Computed values

Co6NiTa2Si2 in P3m1 by DFT-LDA -> calculated band gap 0.00 eV
trigonal Ga4AlBAs6 in #156 by GFN1-xTB (tight binding) (remark: without LO-TO splitting) -> highest-frequency Γ mode without LO–TO splitting 588 1/cm
trigonal Ti2ZrSeTe5 in #156, cell parameters taken from Hf2ZrSeTe5 by vdW-DF3-opt2 -> D(E) averaged from about 0.2 eV below to about 0.2 eV above EF 0.510 states/eV per atom
tetragonal Cs2InCl5 in #123, [100] axis strained uniaxially by -0.5% by PET-OMat-S (machine-learned potential) -> elastic strain energy 0.049 meV atom⁻¹, stress along the uniaxial loading direction (positive for tension) -0.082 GPa